At the r2SCAN+D3(BJ) level, ZnHfN2 in I-42d shows an energy of formation of -1.11 eV/atom.
At the GAM level, trigonal MgPd3Pt2 in P-3m1, no. 164 shows an energy of formation of -0.24 eV/atom.
At the r2SCAN+D3(BJ) level, monoclinic ordered TiS0.5Se1.5 in Pm, no. 6 shows an energy of formation of -1.38 eV/atom.
At the HSE06 level, LaFe2Ga2 in I4/mmm shows an energy of formation of -0.26 eV/atom.
At the LDA level, orthorhombic GaAl2P2As in Imm2, no. 44 shows an energy of formation of -0.49 eV/atom.
At the LDA level, SrCaNI in R-3m shows an energy of formation of -1.72 eV/atom.
At the SevenNet-0 (machine-learned potential) level, orthorhombic beryllium silicon nitride shows an energy of formation of -1.28 eV/atom.
According to RPA@r2SCAN, tetragonal strontium thioaluminate in I422, no. 97 has an energy of formation of -1.82 eV/atom.
At the SCAN level, orthorhombic tin disulfide in Pbcn, no. 60 (remark: doubtful: it includes the strain energy of another functional's geometry) shows an energy of formation of -0.31 eV/atom. As measured, SnS2 (P-3m1) has a formation enthalpy of -167 kJ/mol (298 K).
At the r2SCAN+SOC level, orthorhombic NbAuAg in Cmme, no. 67 (remark: doubtful: it includes the strain energy of another functional's geometry) shows an energy of formation of -0.13 eV/atom.
According to PBEsol, triclinic In3Au6BiSb2 in P1, no. 1 has an energy of formation of -0.13 eV/atom.
According to MACE-MPA-0 (machine-learned potential), tetragonal AgCu8 in I4/mmm, no. 139 has an energy of formation of 0.04 eV/atom.
According to PBEsol, monoclinic Rb2HfCl2Br4 in C2/m, no. 12 has an energy of formation of -1.87 eV/atom.
According to r²SCAN, trigonal V2Nb4C3 in P-3m1, no. 164 has an energy of formation of -0.56 eV/atom.
According to PBEsol, orthorhombic calcium scandate in Cmcm, no. 63 has an energy of formation of -3.47 eV/atom.
At the PET-OMAD-S (machine-learned potential) level, cubic Ti6ZnSi in Pm-3, no. 200 shows an energy of formation of -0.32 eV/atom.
According to BLYP, hexagonal YNi2Zn3 in P6/mmm, no. 191 has an energy of formation of -0.50 eV/atom.
At the PET-OMat-S (machine-learned potential) level, ZrScInAl in I4/mmm shows an energy of formation of -0.39 eV/atom.
At the r2SCAN-L level, monoclinic Ga3AlSb3As in Cm, no. 8 shows an energy of formation of -0.28 eV/atom.
At the PET-MAD-S 1.6 (machine-learned potential) level, tetragonal Mg2HfZrAu4 in P4/mmm, no. 123 shows an energy of formation of -0.57 eV/atom.
At the AM05 level, orthorhombic TiNbAl2 in Pmn21, no. 31 (remark: doubtful: it includes the strain energy of another functional's geometry) shows an energy of formation of -0.32 eV/atom.
At the r²SCAN level, monoclinic CsVS2 in C2/c, no. 15 (remark: doubtful) shows an energy of formation of -1.37 eV/atom.
According to PBEsol, rhombohedral CaMgS2 in R-3m, no. 166 has an energy of formation of -1.83 eV/atom.
At the r²SCAN level, tetragonal AlGa2PAs2 in I-4m2, no. 119 shows an energy of formation of -0.53 eV/atom.